{"compound": "trigonal sodium barium scandium fluoride (NaBaScF6)", "space_group": "#163", "method": "DFT (r2SCAN)", "distance to the next valence band [eV]": 0.00}
{"compound": "tetragonal ordered Hf0.5Ti0.5O2", "space_group": "#119", "method": "DFT (r2SCAN)", "distance to the next valence band [eV]": 0.48}
{"compound": "triclinic C8H12FNO4S", "space_group": "#2", "method": "r2SCAN+rVV10", "distance to the next valence band [eV]": 0.10}
{"compound": "monoclinic potassium thallium gallium iodide (KTlGa2I4)", "space_group": "#10", "method": "r2SCAN+rVV10", "distance to the next valence band [eV]": 1.00}
{"compound": "C18H12N4O4", "space_group": "P-1", "method": "r2SCAN+rVV10", "distance to the next valence band [eV]": 0.05}
{"compound": "trigonal cesium silver indium bromide (CsAgIn2Br8)", "space_group": "#147", "method": "r2SCAN+rVV10", "distance to the next valence band [eV]": 0.00}
{"compound": "orthorhombic yttrium hafnium fluoride (YHf2F11)", "space_group": "#72", "method": "DFT (r2SCAN)", "distance to the next valence band [eV]": 0.00}
{"compound": "Na2TlBr5", "space_group": "Cmcm", "method": "r2SCAN+rVV10", "distance to the next valence band [eV]": 0.36}
{"compound": "alpha-Cu7PSe6", "method": "DFT (r2SCAN)", "distance to the next valence band [eV]": 0.00}
{"compound": "InAl4Sb5", "space_group": "Imm2", "method": "r2SCAN+rVV10", "distance to the next valence band [eV]": 0.00}
{"compound": "trigonal FrK2Ho(PO4)2", "space_group": "#164", "method": "DFT (r2SCAN)", "distance to the next valence band [eV]": 0.00}
{"compound": "orthorhombic yttrium orthoaluminate (YAlO3)", "space_group": "#74", "method": "DFT (r2SCAN)", "distance to the next valence band [eV]": 0.09}
{"compound": "orthorhombic potassium gold selenide (KAuSe)", "space_group": "#63", "method": "r2SCAN+rVV10", "distance to the next valence band [eV]": 0.78}
{"compound": "orthorhombic barium pyrophosphate (Ba2P2O7)", "space_group": "#62", "method": "DFT (r2SCAN)", "distance to the next valence band [eV]": 0.00}
{"compound": "KTaBr6", "space_group": "F-43m", "method": "r2SCAN+rVV10", "distance to the next valence band [eV]": 0.00}
{"compound": "alpha-germanium telluride", "space_group": "#160", "method": "r2SCAN+rVV10", "distance to the next valence band [eV]": 1.48}
{"compound": "Pd2In2O7 pyrochlore", "method": "DFT (r2SCAN)", "distance to the next valence band [eV]": 0.00}
{"compound": "orthorhombic cesium osmium oxide (Cs2OsO5)", "space_group": "#42", "method": "r2SCAN+rVV10", "distance to the next valence band [eV]": 0.44}
{"compound": "monoclinic C12H17NO4S", "space_group": "#4", "method": "r2SCAN+rVV10", "distance to the next valence band [eV]": 0.00}
{"compound": "NH4HPO3F", "space_group": "P-1", "method": "r2SCAN+rVV10", "distance to the next valence band [eV]": 0.03}
{"compound": "gamma-uranium trioxide", "space_group": "#141", "method": "DFT (r2SCAN)", "distance to the next valence band [eV]": 0.00}
{"compound": "tetragonal scandium tungsten oxide (Sc2WO6)", "space_group": "#136", "method": "DFT (r2SCAN)", "distance to the next valence band [eV]": 0.24}
{"compound": "orthorhombic ordered Rb0.25K0.5Na0.25Br", "space_group": "#63", "method": "r2SCAN+rVV10", "distance to the next valence band [eV]": 0.00}
{"compound": "rhombohedral KBi2SbO6", "space_group": "#146", "method": "DFT (r2SCAN)", "distance to the next valence band [eV]": 0.87}
{"compound": "orthorhombic strontium lanthanum oxide (Sr2La2O5)", "space_group": "#64", "method": "DFT (r2SCAN)", "distance to the next valence band [eV]": 0.00}
{"compound": "cubic cesium thorium uranium sulfide (Cs2ThUS6)", "space_group": "#225", "method": "r2SCAN+rVV10", "distance to the next valence band [eV]": 0.00}
{"compound": "Cs2GeB4S9", "space_group": "C2", "method": "r2SCAN+rVV10", "distance to the next valence band [eV]": 0.34}
{"compound": "hexagonal Pb7Cl2F12", "space_group": "#174", "method": "DFT (r2SCAN)", "distance to the next valence band [eV]": 0.26}
{"compound": "orthorhombic lithium lanthanum zirconium nitride (LiLaZr2N4)", "space_group": "#63", "method": "DFT (r2SCAN)", "distance to the next valence band [eV]": 0.03}
{"compound": "monoclinic Sr2GeAs2", "space_group": "#14", "method": "r2SCAN+rVV10", "distance to the next valence band [eV]": 0.00}
{"compound": "MgHgSi2As4", "space_group": "I-4", "method": "DFT (r2SCAN)", "distance to the next valence band [eV]": 0.09}
{"compound": "tetragonal calcium lead telluride (CaPb4Te5)", "space_group": "#139", "method": "r2SCAN+rVV10", "distance to the next valence band [eV]": 0.01}